First-principles data

When the initial uptake of bis(ethylbenzene)molybdenum after the inhibitor butanal (100 Pa; a layer with a one-molecule gap in each cell wherever it stays) on pristine W(110) compared with an amorphous Si3N4 surface carrying 4.3 NH2 and 4.3 NH groups per nm² (precursor gas at 10 Pa) is calculated with transition-state theory on r2SCAN+rVV10 (no better than guessing on published processes) (remark: this method missed its lab check on sticking probabilities; first steps on ideal surfaces, not a film's selectivity; one patch of a glass that a learned potential made; the slab has a lower form; this approach missed its lab check on selectivity; uptake on Si3N4 is rough; uptake on W(110) may be too high), the log10 of the ratio of the uptake rate on W(110) to that on Si3N4 at 150 °C is 18.1, the log10 of the ratio of the uptake rate on W(110) to that on Si3N4 at 250 °C is 15.2 and the log10 of the ratio of the uptake rate on W(110) to that on Si3N4 at 350 °C is 12.9.